Q: What does r²SCAN give for LaYCo2Ge4 (Amm2)?
A: The resistivity times mean free path along worst axis is 56.0 ×10⁻¹⁶ Ω m².

Q: What does r²SCAN give for rhombohedral SrNi$_2$In (R$\bar{3}$m, no. 166)?
A: The resistivity times mean free path along worst axis is 39.2 ×10⁻¹⁶ Ω m².

Task: estimate the r2SCAN+rVV10 result for La6As2PS3 (C2/m).
Answer: resistivity times mean free path along worst axis 23.8 ×10⁻¹⁶ Ω m²

Task: estimate the r²SCAN result for TbCo3B2 (P6/mmm).
Answer: resistivity times mean free path along worst axis 40.6 ×10⁻¹⁶ Ω m²

Q: What does r²SCAN give for tetragonal Sc$_5$Co$_2$Au (I4/mcm, no. 140)?
A: The resistivity times mean free path along worst axis is 42.4 ×10⁻¹⁶ Ω m².

Task: estimate the r²SCAN result for hexagonal BaPd$_3$Sn$_2$ (P6mm, no. 183).
Answer: resistivity times mean free path along worst axis 29.0 ×10⁻¹⁶ Ω m²

Task: estimate the r²SCAN result for hexagonal YbCu$_5$ (P6/mmm, no. 191).
Answer: resistivity times mean free path along worst axis 11.9 ×10⁻¹⁶ Ω m²

Task: estimate the r²SCAN result for orthorhombic La$_3$Zn$_2$Ga$_3$ (Cmcm, no. 63).
Answer: resistivity times mean free path along worst axis 86.8 ×10⁻¹⁶ Ω m²

Q: What does r2SCAN+rVV10 give for orthorhombic Ca$_2$LaIr (Cmcm, no. 63)?
A: The resistivity times mean free path along worst axis is 56.8 ×10⁻¹⁶ Ω m².

Task: estimate the r²SCAN result for AgGa2Al2 (R-3m).
Answer: resistivity times mean free path along worst axis 8.57 ×10⁻¹⁶ Ω m²

Q: What does r²SCAN give for tetragonal VNi$_{12}$Al$_3$ (P4/mmm, no. 123)?
A: The resistivity times mean free path along worst axis is 39.7 ×10⁻¹⁶ Ω m² and the spin polarisation of current is 4 %.

Q: What does r²SCAN give for tetragonal MgRuSi (I4mm, no. 107)?
A: The resistivity times mean free path along worst axis is 131 ×10⁻¹⁶ Ω m².

Task: estimate the r²SCAN result for orthorhombic CrU$_2$N$_3$ (Immm, no. 71).
Answer: resistivity times mean free path along worst axis 37.4 ×10⁻¹⁶ Ω m²

Task: estimate the r²SCAN result for SrPdGaAl (R3m).
Answer: resistivity times mean free path along worst axis 34.3 ×10⁻¹⁶ Ω m² and spin polarisation of current 9 %

Q: What does r²SCAN give for orthorhombic ordered Zr$_{0.75}$Ti$_{0.25}$ (Pmmn, no. 59)?
A: The resistivity times mean free path along worst axis is 18.6 ×10⁻¹⁶ Ω m².

Q: What does r2SCAN+rVV10 give for Y5RhTe4 (I4/mmm)?
A: The resistivity times mean free path along worst axis is 238 ×10⁻¹⁶ Ω m².